Crystal; Case; Method; Remark; Mean phonon-defect scattering rate (2 THz) [ns⁻¹]; Mean phonon-defect scattering rate (3 THz) [ns⁻¹]; Mean phonon-defect scattering rate (4 THz) [ns⁻¹]; Mean phonon-defect scattering rate (6 THz) [ns⁻¹]; Mean phonon-defect scattering rate (8 THz) [ns⁻¹]; Mean phonon-defect scattering rate (12 THz) [ns⁻¹]
3C-silicon carbide; Bi_Si, defects of charge +1 at 1 × 10²⁰ cm⁻³, no scattering by free electrons or holes; PBEsol (partly with r2SCAN force constants) + T-matrix and Boltzmann transport; "the same calculation in r2SCAN missed its lab check on dopants that give free carriers; the defect's scattering is probably a little low; from a small supercell, whose images affect the defect strongly"; 7.5; 360; 330; 67; 71; 71